Crystal, Symmetry, Theory, Remark, Transverse sound velocity vt of the polycrystalline aggregate [km/s], Debye temperature ΘD from the average sound velocity [K]
AuAgCo2Ca2Ge4, C222, PET-OMat-S (machine-learned potential), not the ground state, 2.073, 260.1
GaIn2Ag, Cm, PBEsol, -, 1.303, 158.8
GaMg2Si, Amm2, HSE06, -, 3.273, 403.6
Li2SrSiTe4, I222, PBEsol, -, 1.749, 189.4
Cu2MgGeTeSe3, Cm, PBEsol, -, 2.049, 238.9
K4SiGeAs4, I222, MACE-MPA-0+D3(BJ) (machine-learned potential), -, 1.545, 168.6
Ni3Ir2Co4, C2/m, PET-OMat-S (machine-learned potential), -, 2.905, 420.7
Zn4HgSe4Te, Imm2, LDA, -, 2.034, 235.0